Simulation summary

Ta3AgSi in P4/mbm / r²SCAN / formation energy 0.0 eV per atom
Ru2AgP3 in P21/m / r2SCAN+rVV10 / formation energy -0.5 eV per atom
ZnAl2SiO6 in P-31m / r²SCAN / formation energy -2.7 eV per atom
TiSnO4 in Cmmm / r²SCAN / formation energy -2.6 eV per atom
YZrFe3Al in P63mc / r²SCAN / formation energy -0.2 eV per atom
BeAl2Ge2As4 in Pc / r2SCAN+rVV10 / formation energy -0.4 eV per atom
BaMn2Te2S in Pmmn / r2SCAN+rVV10 / formation energy -1.2 eV per atom
ZnGeC in P1 / r²SCAN / formation energy 0.1 eV per atom
Mn2Au3Si in P4/nmm / r²SCAN / formation energy -0.1 eV per atom
RhHfO2(BO3) in Cc / r²SCAN / formation energy -2.4 eV per atom
2H-NbTe2 in P63/mmc / r2SCAN+rVV10 / formation energy -0.5 eV per atom
Al5BiP4 in Pmm2, spin-unpolarized / r2SCAN+rVV10 / formation energy -0.5 eV per atom
Ba4CuN3 in P-1 / r²SCAN / formation energy -0.5 eV per atom
TiAu2 in Immm / r²SCAN / formation energy -0.5 eV per atom
ordered Sc0.5In0.5N in P-3m1 / r²SCAN / formation energy -1.0 eV per atom
SrLaFeTiSiN3 in P4/nmm / r²SCAN / formation energy -1.3 eV per atom